{"compound": "orthorhombic Li₂KAs", "space_group": "Pmmn", "system": "temperature: 300 K", "method": "r²SCAN", "lattice thermal conductivity [W/(m K)]": 2.6, "isotopically pure lattice thermal conductivity [W/(m K)]": 2.7, "lattice thermal conductivity in 100 nm grains [W/(m K)]": 2.0, "lattice thermal diffusivity [mm²/s]": 1.6, "isochoric heat capacity [MJ/(m³ K)]": 1.59, "heat capacity weighted anharmonic linewidth percent of frequency": 2.7}
{"compound": "tetragonal SrLi₄N₂", "space_group": "I4₁/amd", "system": "temperature: 300 K", "method": "r²SCAN", "lattice thermal conductivity [W/(m K)]": 7.9, "isotopically pure lattice thermal conductivity [W/(m K)]": 8.1, "lattice thermal conductivity in 100 nm grains [W/(m K)]": 6.3, "lattice thermal diffusivity [mm²/s]": 3.5, "isochoric heat capacity [MJ/(m³ K)]": 2.29, "heat capacity weighted anharmonic linewidth percent of frequency": 2.3}
{"compound": "monoclinic CrSnP₂O₈", "space_group": "P2₁/m", "system": "temperature: 600 K", "method": "r2SCAN+U", "lattice thermal conductivity (a) [W/(m K)]": 2.3, "lattice thermal conductivity (b) [W/(m K)]": 2.4, "lattice thermal conductivity (c) [W/(m K)]": 2.3}
{"compound": "rhombohedral ScAuO₂", "space_group": "R-3m", "system": "temperature: 600 K", "method": "r²SCAN", "lattice thermal conductivity (a) [W/(m K)]": 7.0, "lattice thermal conductivity (b) [W/(m K)]": 7.0, "lattice thermal conductivity (c) [W/(m K)]": 8.7}